Cs1 H5 K1 N1 [Cm] by B3PW91 (remark: doubtful: the cell and its end members may not have kept one structure) -> excess enthalpy over a mechanical mixture of Cm Cs2NH5 and Cm K2NH5 7.178 meV/atom
B2 C8 N8 Zn1 [P-3m1], two-dimensional (2D) nanosheet, 1 ML by HSE06+D3 -> conduction band minimum below the vacuum level 3.9 eV
(10-10)-oriented Au2 In2 Sn1 surface [P-3m1], 11.9-Å-thick slab by r2SCAN -> average nearest-neighbor distance 2.770 Å, geometric slab thickness excluding atomic radii 10.74 Å, minimum nearest-neighbour distance 2.696 Å
Ba2 La1 O6 Ta1 [R-3], K_La, 1 in every 4 substituted by HISS -> computed largest energy gap near the Fermi level 4.978 eV, computed HOMO-LUMO energy gap ΔE_HL 0.000 eV, total magnetization of the cell 2 μ_B, maximum local spin moment 0.201 μ_B
Mg1 Mn1 Se2 [P-4m2] by PBEsol -> lattice parameter a 4.167 Å, cell length c 5.824 Å, crystal density 3.895 g/cm3, average nearest-neighbor distance 2.528 Å, average bond length from Se to its 4 closest atoms 2.542 Å
Au1 La2 Pd4 Sb3 [C222], Cd_Sb (4-fold site), 1 in every 9 substituted by PET-MAD-S 1.6 (machine-learned potential) -> energy of substitution 0.9 eV
H4 Na2 Ni1 [I4/mmm], neutral V_Na, 35-atom simulation cell by r²SCAN+rVV10 -> electronic density of states near the Fermi level (within about 0.4 eV) 0.138 states/eV per atom
(11-20)-oriented La1 P1 S1 Y1 surface [R3m], 10.1-Å-thick slab by HSEsol+SOC -> computed E_g 0.0 eV
Al5 As2 Ga2 Sb5 [R3m], neutral Al_Sb (site 2 of 5), pure-element reservoirs, 42-atom supercell by r2SCAN -> formation enthalpy 2.7 eV
L12 MnNi3 by vdW-DF -> magnetic moment per atom 1.2 μB/atom [experiment: saturation moment per atom 1.02 μB (atomically ordered)]
Cl4 H1 Na5 [I4/mmm], neutral F_i, 30-atom simulation cell by r2SCAN -> maximum atomic displacement in the host lattice 0.505 Å
(101)-oriented Al5 Co4 Ir1 surface [P4/mmm], 11.2-Å-thick slab by PBEsol -> surface energy per unit area 3.0 J m-2
B2 ScZn [Pm-3m], Al substituting for Zn, 1 in 16 by r2SCAN -> lattice parameter a 3.335 Å, doped-site bond distance d_avg, averaged over the 8 nearest neighbours 2.926 Å, atomic volume change ΔΩ/Ω_0 0.322 %
Bi1 Co2 Ga1 Nb2 [I-42d], neutral V_Ga, 24-atom simulation cell by PBEsol -> computed largest energy gap near the Fermi level 0.253 eV, computed HOMO-LUMO energy gap ΔE_HL 0.000 eV
Ba1 Ga2 Mg1 Zn1 [I-4m2] by MS1 -> electronic density of states near the Fermi level (within about 0.4 eV) 0.468 states/eV per atom
M-type LuTaO4 [C2/c], Bi substituting for Lu, 1 in 4 by HSE06 -> energy of substitution 7.0 eV
rhombohedral InSe, Au_In (site 2 of 2), Au doping level: 25% by OFR2 -> total magnetization of the cell 0.001 μ_B, maximum local spin moment 0.000 μ_B
(010)-oriented Al7 Co2 Fe2 surface [C2/m], 11.1-Å-thick slab by PET-OMat-S (machine-learned potential) -> surface energy per unit area 2.0 J m-2
Mo1 Re1 S3 Te1 [Pm], neutral Mo_i, 24-atom simulation cell by HISS -> electronic density of states near the Fermi level (within about 0.4 eV) 0.314 states/eV per atom
(010)-oriented O4 V1 W1 surface [Pbcn], 16.6-Å-thick slab by WC (remark: not the ground state) -> electronic density of states near the Fermi level (within about 0.2 eV) 0.432 states/eV per atom, spin polarization near E_F 43.22 %, maximum local spin moment 2.404 μ_B
Al1 As2 S8 Sc1 [P-4] by PET-OMat-S (machine-learned potential) -> average volume per atom 27 Å^3/atom
NiAs-type BaO [P63/mmc], (11-20) surface, 7.5 Å film by PBEsol -> conduction band minimum below the vacuum level 0.8 eV [experiment: BaO (Fm-3m): electron affinity 1 eV]
Re1 S2 Te2 W1 [Cm] by r²SCAN+SOC -> electronic density of states near the Fermi level (within about 0.4 eV) 0.196 states/eV per atom
(10-10)-oriented La3 Ni1 Pd2 Sn3 surface [P-62m], 13.1-Å-thick slab by optPBE-vdW (remark: doubtful: it includes the strain energy of another functional's geometry) -> surface energy per unit area 1.1 J m-2
wurtz-stannite Ag2CdSiS4 by PBEsol -> E_f -0.5 eV atom⁻¹
Pd2In3 [P-3m1] by WC -> electronic density of states near the Fermi level (within about 0.4 eV) 0.285 states/eV per atom
Ti4InSbN2 [P-6m2], (11-20) surface, 6.3 Å film by r²SCAN+D3(BJ)-ATM -> electronic density of states near the Fermi level (within about 0.2 eV) 0.589 states/eV per atom
ordered Mg0.25Zn0.25Hg0.5S0.25Te0.75 [Amm2] by PET-MAD-S 1.6 (machine-learned potential) -> bulk elastic modulus 41 GPa
Na1 O2 Rb5 Te1 [P4/mmm], neutral V_Te, pure-element reservoirs, 36-atom supercell by HSE06 (remark: doubtful: it includes the strain energy of another functional's geometry) -> formation enthalpy 3.7 eV
CdZn2S3 [R3m], (11-20) surface, 3.9 Å film by HISS (remark: doubtful: it includes the strain energy of another functional's geometry) -> surface energy per unit area 0.3 J m-2
ZnAl3 [C2/m], (010) surface, 5.6 Å film by PBEsol -> electronic density of states near the Fermi level (within about 0.2 eV) 0.463 states/eV per atom
RhNi5Cu6 [P2/m] by PBEsol -> minimum nearest-neighbour distance 2.440 Å